Computed values

* Ti5Al2C3 (space group R-3m): GGA-PBEsol average DOS within approximately ±0.2 eV of the Fermi level 0.334 states/eV per atom
* Ta2Se (space group P4/nmm), -3% biaxial strain in the (001) plane: LDA average DOS within approximately ±0.2 eV of the Fermi level 0.750 states/eV per atom
* Ru2PtAl3 (space group P4/mmm, #123): SCAN average DOS within approximately ±0.2 eV of the Fermi level 0.443 states/eV per atom
* IrPt (space group Pm-3m): rev-vdW-DF2 average DOS within approximately ±0.2 eV of the Fermi level 1.511 states/eV per atom, average Fermi velocity 3.648 10⁵ m/s
* V3Co2 (space group P4/mmm, #123), in the V3Ru2 lattice: EV93 average DOS within approximately ±0.2 eV of the Fermi level 0.951 states/eV per atom, spin polarization ratio near the Fermi energy 53.15 %, largest single-site spin moment (m_max) 1.427 μB
* V2Ir3Zn (space group P4/mmm, #123), pressure: 3 GPa: vdW-DF2 average DOS within approximately ±0.2 eV of the Fermi level 1.053 states/eV per atom
* MgCo2Zn3Si2 (space group P3m1, #156): r²SCAN average DOS within approximately ±0.2 eV of the Fermi level 0.241 states/eV per atom
* TiPtTe4 (space group P2/m), at 0.5 GPa: r²SCAN+D3(BJ) average DOS within approximately ±0.2 eV of the Fermi level 0.514 states/eV per atom
* TiNi2Si3 (space group R3m, #160), pressure: 1.5 GPa: r²SCAN average DOS within approximately ±0.2 eV of the Fermi level 0.224 states/eV per atom
* RhCu7 (space group Fm-3m, #225): LDA average DOS within approximately ±0.2 eV of the Fermi level 0.452 states/eV per atom
* Mo4AlGeC2 (space group P-6m2, #187), (10-10) plane strained biaxially by +1.2%: HSEsol average DOS within approximately ±0.2 eV of the Fermi level 0.434 states/eV per atom, elastic strain energy 5.060 meV/atom, mean in-plane normal stress in the tension-positive convention 5.116 GPa
* ZrVS2 (space group Pmma, #51): GGA-PBEsol average DOS within approximately ±0.2 eV of the Fermi level 0.795 states/eV per atom, spin polarization ratio near the Fermi energy 6.71 %, largest single-site spin moment (m_max) 0.139 μB
* La4O3 (space group I4/mmm, #139), (001) plane strained biaxially by +0.5%: GGA-PBEsol average DOS within approximately ±0.2 eV of the Fermi level 0.709 states/eV per atom, elastic strain energy 0.724 meV/atom, mean in-plane normal stress in the tension-positive convention 0.993 GPa
* rhenium triboride (space group R-3m, #166): TM average DOS within approximately ±0.2 eV of the Fermi level 0.321 states/eV per atom
* Na2IrF6 (space group P-31m), at 10 GPa: r²SCAN (remark: doubtful: the run may have ended in a false, metastable or unconverged electronic or spin state) average DOS within approximately ±0.2 eV of the Fermi level 0.650 states/eV per atom, spin polarization ratio near the Fermi energy -99.62 %, largest single-site spin moment (m_max) 0.574 μB
* Ca2Au2Ga3Al (space group Cm, #8), pressure: 8 GPa: HLE17 average DOS within approximately ±0.2 eV of the Fermi level 0.307 states/eV per atom
* La4Ag2MgGa (space group R-3m, #166): BEEF-vdW average DOS within approximately ±0.2 eV of the Fermi level 1.304 states/eV per atom
* HfTa3Cr4 (space group P4/mmm, #123): BLYP average DOS within approximately ±0.2 eV of the Fermi level 1.311 states/eV per atom
* TaRh5 (space group Cmmm, #65), (010) plane strained biaxially by +0.5%: r²SCAN+SOC average DOS within approximately ±0.2 eV of the Fermi level 0.749 states/eV per atom
* Ti2Sn (space group P63/mmc, #194), (10-10) plane strained biaxially by -2.4%: r²SCAN average DOS within approximately ±0.2 eV of the Fermi level 0.468 states/eV per atom, elastic strain energy 16.92 meV/atom, mean in-plane normal stress in the tension-positive convention -6.429 GPa
* NbSn2S2Se4 (space group P3m1), -1.2% biaxial strain in the (0001) plane: rev-vdW-DF2 average DOS within approximately ±0.2 eV of the Fermi level 0.508 states/eV per atom, elastic strain energy 3.389 meV/atom, mean in-plane normal stress in the tension-positive convention -1.762 GPa
* La2Pd4Al3Si (space group P-4m2, #115): LAK (remark: doubtful) average DOS within approximately ±0.2 eV of the Fermi level 0.562 states/eV per atom
* Sn3SiC6 (space group R3m, #160): TPSS average DOS within approximately ±0.2 eV of the Fermi level 0.202 states/eV per atom
* La2Ag2AlInGa4 (space group Pmm2, #25): HSE average DOS within approximately ±0.2 eV of the Fermi level 0.219 states/eV per atom, shear modulus (VRH average) 38.25 GPa, Young's modulus (Voigt–Reuss–Hill average) 98.05 GPa, Poisson's ratio (Hill) 0.282, isotropic aggregate VP 4.231 km/s, polycrystalline shear wave velocity 2.332 km/s